1. monoclinic Al2PSb (space group #5): r2SCAN+D3(BJ) calculated energy band gap 1.0 eV
2. monoclinic Sn4S6TeSe (space group #6): r2SCAN meta-GGA mean density of states in a window of roughly ±0.4 eV centred on EF 0.099 states/eV per atom
3. Hf2Zr2N3 (space group R3m), (11-20) surface, 4.8 Å film: DFT (PBE) surface energy γ 2.2 J m⁻²
4. HfNbC2 (space group R-3m), B substituting for C, 1 in 14: DFT (PBE) unit cell dimension a 3.227 Å, length of lattice vector c 15.87 Å, ⟨d⟩ from the doped site to its 6 NNs 2.310 Å, ΔV/V (per-atom volumes) 0.674 %
5. HgZnSTe (space group P3m1), Ag substituting for Hg (next to 4 S), 1 in 8: revTPSS calculated energy gap between occupied and unoccupied states 0.000 eV
6. monoclinic SbGaSe2Te (space group #8): DFT-LDA (remark: doubtful: it includes the strain energy of another functional's geometry) ΔHf -0.3 eV atom⁻¹
7. rhombohedral B12AsP (space group #160), Si substitutional on B (Si_B) (site 1 of 4), on 1 of 48 sublattice sites: AM05 calculated largest energy gap near the Fermi level 2.110 eV, calculated energy gap between occupied and unoccupied states 0.000 eV
8. Si (space group P-1), neutral Si vacancy (site 1 of 4), 32-atom cell, from the pure elements: RPBE (remark: doubtful: it includes the strain energy of another functional's geometry) E_f 2.5 eV
9. hexagonal TaNbN2 (space group #187), Hf substitutional on Ta (Hf_Ta), on 1 of 9 sublattice sites: DFT (PBEsol) substitutional energy -1.0 eV
10. GaAlP2 (space group P3m1): DFT (PBE) (remark: doubtful: it includes the strain energy of another functional's geometry) ΔHf -0.5 eV atom⁻¹
11. rhombohedral GaSc2AlO6 (space group #146): DFT (PBEsol) (remark: doubtful) hole conductivity effective mass (directional harmonic mean) 1.038 m_0
12. GaAlO3 (space group R-3), Pb substituting for Ga, 1 in 8: mBJ net spin magnetisation per cell 1 μ_B, largest on-site spin moment 0.250 μ_B
13. Ga3Al2AsSb4 (space group Imm2), neutral Sb vacancy (site 1 of 4), 50-atom cell, from the pure elements: r2SCAN+D3(BJ) (remark: doubtful: it includes the strain energy of another functional's geometry) E_f 3.6 eV
14. cubic Ta2MoCo (space group #225): PET-OMat-S (machine-learned potential) volume per atom 16 Å³/atom
15. monoclinic ZrTi3O8 (space group #8), N substitutional on O (N_O) (site 1 of 8), on 1 of 24 sublattice sites: DFT (PBEsol) unit cell dimension a 10.57 Å, b 3.857 Å, length of lattice vector c 7.635 Å, ⟨d⟩ from the doped site to its 3 NNs 2.006 Å, ΔV/V (per-atom volumes) 0.299 %
16. alpha-RbC2N3, neutral native N interstitial (N_i), calculated in a cell of 24 atoms: DFT (PBEsol) calculated largest energy gap near the Fermi level 2.983 eV, calculated energy gap between occupied and unoccupied states 0.730 eV